Calculated properties

[r²SCAN] La2Te2HF in P-6m2: bulk modulus = 68 GPa
[MACE-MPA-0 (machine-learned potential)] Cu7Zn in Fm-3m: bulk modulus = 124 GPa
[OFR2] Ga3Al2P4Sb in Imm2 (remark: doubtful: it includes the strain energy of another functional's geometry): formation energy = -0.42 eV/atom
[SG4] AlGaPt2Zr2 in P-6m2: density of states within about 0.2 eV of the Fermi level = 0.543 states/eV per atom
[PBEsol] Sc8Cd3Ag in C2/m: density of states within about 0.4 eV of the Fermi level = 1.390 states/eV per atom
[PBEsol] Gd2CN2O2 in P-3m1, +1.5% biaxial strain in the (0001) plane, other dimensions held (remark: doubtful): mean electron effective mass = 7.03 m_e
[r2SCAN+rVV10] ZrHfS2Se2 in P1: formation energy = -1.72 eV/atom
[r²SCAN] Co2Ni5SiGe3 in P3m1: lattice constant a = 3.909 Å, lattice constant c = 9.884 Å, density = 8.346 g/cm³, mean distance to the nearest neighbour = 2.323 Å, shortest distance from Co to its first shell of neighbours = 2.261 Å, longest distance from Co to its first shell of neighbours = 2.648 Å
[PBEsol] normal spinel magnesium aluminum oxide, -1.5% (110) biaxial strain: mean electron effective mass = 0.38 m_e
[HSE12s] CuCsAs in C2/m, -1% (100) biaxial strain (remark: doubtful: the k-mesh, or the interpolation on it, may be too coarse): energy relative to the unstrained cell = 1.330 meV/atom, mean in-plane stress, positive in tension = -0.647 GPa
[GFN1-xTB (tight binding)] TaMo3SSe7 in Pm: density of states within about 0.4 eV of the Fermi level = 0.424 states/eV per atom
[HSE06] CrBaS2 in P4/nmm, -3% (001) biaxial strain: net magnetic moment = 1.00 μB/atom
[TPSS] V3ZrHf2N6 in P-62m: volume = 10.3 Å³/atom
[PBEsol] Co3Fe2Ni2 in R3m: density of states within about 0.2 eV of the Fermi level = 1.191 states/eV per atom, spin polarisation near the Fermi level = -39.82 %, largest spin moment on one atom = 2.319 μB
[r²SCAN] TiMnSb2 in P-3m1: longitudinal speed of sound in a polycrystal = 4.443 km/s, transverse speed of sound in a polycrystal = 2.570 km/s, elastic Debye temperature = 303.8 K
[PBEsol] TaLaN2O in Fmmm, biaxially strained by +1.5% in the (001) plane, cell otherwise fixed: theoretical band gap = 0.58 eV; vs lab value: unstrained TaLaN2O (perovskite): optical gap 2.0 eV (powder, 298 K, diffuse reflectance onset)